| Compound | Symmetry | Method | Calculated largest energy gap near the Fermi level [eV] | Calculated energy of the lowest unoccupied state relative to the highest occupied state [eV] | Largest atomic spin magnetic moment [μ_B] |
|---|---|---|---|---|---|
| MnCd4Se4Te | I-4, tetragonal | revM06 | 3.116 | 3.116 | 4.564 |